First-principles data

Compound & System & Functional & Remark & Result \\
\hline
O vacancy in amorphous In–Zn–O with a cation ratio In:Zn of 1:5 & N = 150 atoms, sample 5 & HSE06 + transition-state theory with r2SCAN prefactors & a learned potential made the glass; not checked against measurements & lg(D0 / cm² s⁻¹), charge state +2, Arrhenius fit over 100–400 °C -0.3 \\
interstitial H in amorphous In-Ga-Zn-O with an In:Ga:Zn atomic ratio of 2:2:1 & N = 168 atoms, sample 4 & HISS + transition-state theory with r2SCAN prefactors & a learned potential made the glass; the activation energy is too high, to judge by measurements & lg(D0 / cm² s⁻¹), charge state +1, Arrhenius fit over 100–400 °C -1.7 \\
an O vacancy in amorphous Ga2O3 & 180-atom sample no. 6 & DD-PBE0 + transition-state theory with r2SCAN prefactors & a learned potential made the glass; not checked against measurements; corrected for the glass's own relaxation & lg(D0 / cm² s⁻¹), charge state +2, Arrhenius fit over 100–400 °C -0.9 \\
oxygen vacancy in amorphous indium–gallium–zinc oxide (In:Ga:Zn atomic ratio 2:3:1) & N = 174 atoms, sample 2 & HSE06 + transition-state theory with r2SCAN prefactors & a learned potential made the glass; not checked against measurements; corrected for the glass's own relaxation & lg(D0 / cm² s⁻¹), charge state +2, Arrhenius fit over 100–400 °C -1.6 \\
interstitial H in amorphous In-Ga-Zn-O with an In:Ga:Zn atomic ratio of 1:1:4 & N = 156 atoms, sample 1 & HISS + transition-state theory with r2SCAN prefactors & a learned potential made the glass; the activation energy is too high, to judge by measurements & lg(D0 / cm² s⁻¹), charge state +1, Arrhenius fit over 100–400 °C -0.8 \\
interstitial H in amorphous In-Ga-Zn oxide (In:Ga:Zn = 1:1:2) & 162-atom sample no. 8 & HSE06 (relaxed in HSE06) + transition-state theory with r2SCAN prefactors & a learned potential made the glass; the activation energy is too high, to judge by measurements & lg(D0 / cm² s⁻¹), charge state +1, Arrhenius fit over 100–400 °C -1.9 \\